Computed values

Task: estimate the MACE-MPA-0 (machine-learned potential) result for Ag2Al2SO3 (Pc).
Answer: volume per atom 15.0 Å^3/atom

Q: What does PBEsol give for In3Al2AsSb4 (R3m) ((10-10) plane strained biaxially by -1%)?
A: The volume per atom is 30.7 Å^3/atom.

Q: What does SG4 give for InGa2Te2 (R3m)?
A: The density of states within about 0.2 eV of the Fermi energy is 0.310 states/eV per atom.

Task: estimate the HSE06 result for Hf2MoN3 (Immm).
Answer: ΔEf -1.27 eV/atom